Computed values

| Crystal | Case | Method | Remark | Result |
|---|---|---|---|---|
| amorphous mixed oxide of indium, gallium and zinc in the atomic proportions 2:1:2 | O atom (neighbours Zn at 1.99 Å (which has 5 O), In at 2.18 Å (5 O), In at 2.24 Å (5 O), In at 2.26 Å (6 O)), defect-free, melt-quenched sample 6 | HSE06 ΔSCF on r²SCAN geometries | not checked against measurements; a learned potential made the glass | O 1s binding energy relative to the average for oxygen in the defect-free film -0.10 eV |
| α-cristobalite SiO2(101) with 4.9 single silanols per nm² | O atom (in C5H15N2O3Sn; bonded to 2 O) of the adsorbed product of the step O-SnMe(NMe2)2* + O3 → O-Sn(NMe2)2(OOOMe)* (earlier: SnMe(NMe2)3 binds at O-H and loses NMe2 as HNMe2), coverage 0.61 per nm² | HSE06 ΔSCF on r²SCAN+rVV10 geometries | not checked against measurements; the product may have lower forms; less sure, as electrons probably drifted into a level that the hole pulls down | core-level O 1s binding-energy shift relative to O bonded to 2 O in gaseous O₃ -6.76 eV |
| In₂O₃ (amorphous) | O atom (neighbours In at 2.08 Å (which has 5 O), In at 2.13 Å (5 O), In at 2.15 Å (6 O), In at 2.46 Å (6 O); 3.92 Å from the defect) at interstitial H (charge -1; as H on metal; nearest metals In at 2.1 Å, In at 2.2 Å, In at 2.4 Å, In at 2.5 Å and In at 3.2 Å) | LAK ΔSCF on r²SCAN geometries | not checked against measurements; a learned potential made the glass; usually not the lowest form at this charge; includes a lasting rearrangement of the glass; without the cell's charged background, about 0.2 eV higher per unit of positive charge | O 1s binding energy relative to the average for oxygen in the defect-free film -0.23 eV |
| Hf₀.₅Zr₀.₅O₂/SiO₂ bilayer on (001) silicon | O atom (bonded to 1 Zr at 2.07 Å and 2 Hf at 2.17 to 2.19 Å; 4.1 Å from the defect's centre; 4.3 Å into the amorphous Hf0.5Zr0.5O2 from the SiO2/Hf0.5Zr0.5O2 interface nearest the channel's upper face) at interstitial H (charge -1; 4.7 Å into the amorphous Hf0.5Zr0.5O2 from the SiO2/Hf0.5Zr0.5O2 interface nearest the channel's lower face) in a stack | r²SCAN ΔSCF on HSE06 geometries | atoms' shifts narrowly missed their lab check; one small model of the interface; includes this model's interface dipole | O 1s XPS chemical shift from the mean line inside the amorphous SiO₂ on the top face of the channel in the defect-free stack -1.91 eV |
| clean Pd(111) surface | O atom (in C6H5CoO; bonded to C) of the adsorbed product of the step CoCp(CO)2 → Co(C5H5)(CO)* + CO*, coverage 0.95 × 10¹⁴ cm⁻² | RPBE ΔSCF on r²SCAN+rVV10 geometries | not checked against measurements; may be in another magnetic state; the product may have lower forms | E_B(O 1s) plus adsorbate-free surface work function, minus E_B of O bonded to C in gaseous CoCp(CO)2 -2.69 eV |
| Si₀.₅Ge₀.₅(100) with every Si–Ge dimer saturated by OH (on Si) and H (on Ge), adjacent dimers in a row oppositely oriented | O atom (in C5H13AlO; bonded to C and Al, and to Si of the surface) of reacted AlMe2(OiPr) (turned into C5H14AlO2 (with OH from the slab, on Si)), coverage 0.82 × 10¹⁴ cm⁻² | r²SCAN ΔSCF on r²SCAN+rVV10 geometries | not checked against measurements; one random arrangement of the alloy; other products may be lower | shift in oxygen 1s binding energy from that of oxygen bonded to carbon and aluminum in dimethylaluminium isopropoxide vapour 0.19 eV; initial-state part of the O 1s shift (relative to O bonded to C and Al in gaseous AlMe2(OiPr)) 2.23 eV; final-state (screening) part of the O 1s shift (relative to O bonded to C and Al in gaseous AlMe2(OiPr)) -2.04 eV |
| HfO2/SiO2 on Si0.5Ge0.5(001) strained to Si | O atom (bonded to 2 Si at 1.65 to 1.66 Å with an angle of 142°; 2.1 Å from the defect's centre; 0.1 Å into the Si0.5Ge0.5 from the Si0.5Ge0.5/SiO2 interface at the channel's upper face) at a Si dangling bond (backed by one Ge, one O and one Si) with added F (charge 0; 0.2 Å into the Si0.5Ge0.5 from the Si0.5Ge0.5/SiO2 interface at the channel's upper face) in a stack | r²SCAN ΔSCF on HSE06 geometries | atoms' shifts narrowly missed their lab check; one small model of the interface; the alloy is an ordered stand-in | O 1s binding energy shift with respect to the same atom without the defect 0.17 eV |
| (0001) face of hexagonal-phase La₂O₃ after hydroxylation, with OH at an areal density of 10.0 nm⁻² | surface O atom (bonded to H and 2 La, and to Al of the adsorbate; 0.2 Å above the adsorbate-free surface's top heavy atom) beside the adsorbed product of the step O-AlCl2* + H2O → O-AlCl(OH)* + HCl (earlier: AlCl3 monomer binds at O-H and loses Cl as HCl), coverage 0.83 × 10¹⁴ cm⁻² | HSE06 ΔSCF on r²SCAN+rVV10 geometries | its lab check passed, but had no case like this; one of several forms of this termination; the surface is metastable, as it has a lower form; the substrate's O line converged slowly; the product may have lower forms; a little less sure, as it converged slowly | oxygen 1s core-electron binding energy shift (ΔCEBE) from the same level in the substrate 3.73 eV |
| orthorhombic Hf0.5Zr0.5O2(100) on amorphous SiO2 | O atom (bonded to 2 Si at 1.61 to 1.62 Å with an angle of 132°; 2.2 Å from the defect's centre; 5.7 Å into the amorphous SiO2 from the other interface) at an O vacancy (charge 0; 5.8 Å into the amorphous SiO2 from the interface) in a stack | HSE06 ΔSCF | atoms' shifts narrowly missed their lab check; one small model of the interface; the alloy is an ordered stand-in; includes this model's interface dipole | chemical shift of the O 1s line relative to its mean in defect-free orthorhombic Hf₀.₅Zr₀.₅O₂ 1.59 eV |
| amorphous In-Ga oxide (In:Ga = 1:1) | O atom (neighbours Ga at 1.96 Å (which has 5 O), In at 2.11 Å (6 O), In at 2.19 Å (6 O), In at 2.27 Å (5 O); 2.09 Å from the defect) at an O vacancy (charge 0; the missing O was bonded to 2 In and 2 Ga; nearest metals Ga at 1.3 Å, In at 1.9 Å, In at 2.2 Å, Ga at 2.6 Å and Ga at 3.6 Å) | r²SCAN ΔSCF | not checked against measurements; a learned potential made the glass | O 1s binding energy relative to the average for oxygen in the defect-free film -0.24 eV |
| amorphous SiO2 between W(110) electrodes with 1.8 more O per nm² | O atom (bonded to 1 Si at 1.64 Å and 2 W at 2.07 to 2.20 Å; 2.5 Å from the defect's centre; 1.6 Å into the amorphous SiO2 from the electrode's outer plane) at a W vacancy (in the electrode's outer plane) in a stack | LAK ΔSCF on r²SCAN geometries | atoms' shifts narrowly missed their lab check; one small model of the interface; the stack has a lower, rebuilt form; the shift's zero is unsure by a few tenths of an eV | O 1s core-level shift relative to the mean binding energy 3 to 5.5 Å from the metal in defect-free amorphous SiO₂ -1.25 eV |
| amorphous Al2O3 on amorphous InGaZn4O7 | O atom (bonded to 3 Al at 1.81 to 1.87 Å; 2.6 Å from the defect's centre; 1.5 Å into the amorphous Al2O3 from the interface) at an O vacancy with added F (charge +1; 1.0 Å into the amorphous InGaZn4O7 from the interface) in a stack | r²SCAN ΔSCF on HSE06 geometries | atoms' shifts narrowly missed their lab check; one small model of the interface; includes a wider rearrangement of the stack | O 1s binding energy shift with respect to the same atom without the defect 1.18 eV |
| fluorinated monoclinic HfO₂(1̄11) surface (18.3 F/nm²) | O atom (bonded to H and C; donating an H bond to F) of intact adsorbed EtCOOH, coverage 0.76 × 10¹⁴ cm⁻² | PBEsol ΔSCF on r²SCAN+rVV10 geometries | not checked against measurements; the surface is metastable, as it has a lower form; a bond of the surface opens | core-level O 1s binding-energy shift (relative to O bonded to H and C in gaseous EtCOOH) 0.31 eV |
| amorphous gallium zinc oxide with an atomic Ga:Zn ratio of 1:2 | hydroxyl's O at interstitial H (charge +1) | r²SCAN ΔSCF | a learned potential made the glass; without the cell's charged background, about 0.2 eV higher per unit of positive charge; most sites include a lasting rearrangement of the glass | average O 1s binding energy shift of the 9 O atoms coordinated by 3 Zn, with respect to the O average in the defect-free film 1.45 eV |
| amorphous indium zinc oxide with an atomic In:Zn ratio of 5:1 | O atom (neighbours Zn at 1.90 Å (which has 4 O), In at 2.05 Å (5 O), In at 2.21 Å (4 O), In at 2.38 Å (6 O); 2.36 Å from the defect) at an O vacancy (charge 0; the missing O was bonded to 3 In; nearest metals In at 1.8 Å, In at 1.9 Å, In at 2.4 Å, Zn at 3.0 Å and In at 3.8 Å) | r²SCAN ΔSCF | not checked against measurements; a learned potential made the glass | O 1s binding energy relative to the average for oxygen in the defect-free film 0.46 eV |
| ZrO₂/SiO₂ bilayer on (001) silicon | O atom (bonded to 2 Si at 1.67 to 1.68 Å with an angle of 168°; 1.7 Å from the defect's centre; 2.5 Å into the amorphous SiO2 from the Si/SiO2 interface at the channel's upper face) at interstitial H (charge +1; 1.0 Å into the amorphous SiO2 from the Si/SiO2 interface at the channel's upper face) in a stack | r²SCAN ΔSCF on HSE06 geometries | atoms' shifts narrowly missed their lab check; one small model of the interface | O 1s XPS chemical shift from the mean line inside the amorphous SiO₂ on the top face of the channel in the defect-free stack 0.83 eV |